First-principles data

crystal, symmetry, system, method, remark, result
amorphous indium-zinc oxide (5:1 In:Zn), -, "In atom (bonded to 5 O; 3.83 Å from the defect) at an O vacancy (charge +2; the missing O was bonded to 4 In; nearest metals In at 2.1 Å, In at 2.4 Å, In at 2.6 Å, In at 3.1 Å and In at 3.1 Å)", LAK on r²SCAN geometries, "such values missed their lab check, which had only other elements; a learned potential made the glass; the sign means little, as η is near 1", C_Q (e²qQ/h) of ¹¹⁵In -199 MHz
"substrate-free ZrO2 film 8 cation layers thick, cut parallel to the (101) plane of the monoclinic P21/c crystal", -, H2O coverage of 3 per 42 Å² on each side, r²SCAN+rVV10, not checked against measurements, E − E_ref (ref.: bulk monoclinic P21/c with isolated H2O at 0 K) 21.2 meV per cation
Si(110):H (1 H per top Si), -, "etch step H2O2(g) → H2O (near the surface, with no covalent bond to it) + O (on the site's own Si and its neighbour Si), with the surface's Si-Si (the named bond) parted (the first reaction of H2O2 near the Si-Si chain bond of (*Si)(*SiH)2SiH), 1.25 nm² slab model", r²SCAN+rVV10, this method missed its lab check on barriers; another bond may react more easily, activation energy from the adsorbed state 0.80 eV; ΔETS vs. isolated reactants 0.60 eV; reverse activation energy 5.42 eV; overall energy barrier (largest rise from any state to a later one) 0.80 eV
NbSi2 (niobium disilicide), "P6222, hexagonal", "Au diffusing by the vacancy mechanism, substitutional on the Nb site, paired with V_Nb", r2SCAN, not checked against measurements, impurity–vacancy binding energy (positive if attractive) 0.36 eV